DFT results

With HSE06, we obtain for Fe substituting for Ni in NiGe [P4/nmm] (1 in 16) an energy of substitution of 1.74 eV.
With r2SCAN, we obtain for the (10-10) trigonal Au₅CuSn₆ surface [P-31m, #162] (d_slab = 12.9 Å) a N(E) within ~0.2 eV of E_F of 0.397 states/eV per atom.
With SevenNet-l3i5 (machine-learned potential), we obtain for AgTlO2 [R-3m] an elastic constant C44 of 8.32 GPa and a Poisson's ratio (Voigt–Reuss–Hill average) of 0.403.
Calculations on the neutral Zn self-interstitial in tetragonal Ba₂CaCu₂ZnO₆ [P4/mmm, #123] (48-atom simulation cell, with respect to the elemental phases) with vdW-DF2 (remark: doubtful: it includes the strain energy of another functional's geometry) yield an E_form of 0.86 eV.
With r2SCAN, we obtain for Sn substituting for Ga (site 1 of 2) in monoclinic In₂Ga₃AlAs₆ [P2, #3] (on 1 of 6 sublattice sites) (remark: doubtful) an energy of substitution of 1.40 eV.
With OFR2, we obtain for Zr2Fe2Cu [C2/c] (remark: doubtful: it includes the strain energy of another functional's geometry) a formation energy per atom of -0.05 eV per atom.
With r2SCAN, we obtain for As substituting for Ge in tetragonal FrAlGe [P4/nmm, #129] (on 1 of 8 sublattice sites) an energy of substitution of -0.94 eV.
Calculations on a neutral Ga antisite on the Zn site (site 1 of 2) in tetragonal Zn₃GaO₄ [I-42m, #121] (32-atom simulation cell, with respect to the elemental phases) with PET-MAD-S 1.6 (machine-learned potential) yield an E_form of 0.83 eV.